When Ta3AlC2 (P63/mmc) (under uniaxial strain of -1.5% in the [0001] direction) is calculated with DFT-r2SCAN, the avg. transverse strain εT is 0.354 %.
We ran DFT-PBEsol on 4H-Ag (P63/mmc) (-0.75% uniaxial strain along [1-100]) and found that its avg. transverse strain εT is 0.234 %.
When Sc6CoTe2 (P-62m) (under uniaxial strain of -0.5% in the [0001] direction) is calculated with DFT-PBEsol, the avg. transverse strain εT is 0.130 %.
We ran DFT-PBEsol on AgCoO2 (R-3m) (under uniaxial strain of -0.75% in the [0001] direction) and found that its avg. transverse strain εT is 0.220 %.